First-principles data

| Compound | Space group | Method | Orbital moments (spins along c, Mn) [μB] | Orbital moments (spins along a, Mn) [μB] |
|---|---|---|---|---|
| MnCrNbO6 | P4_2nm, no. 102 | r²SCAN + spin-orbit coupling | -0.014 | -0.015 |
| ZrMnAs | I4/mmm, no. 139 | r²SCAN + spin-orbit coupling | 0.014 | 0.029 |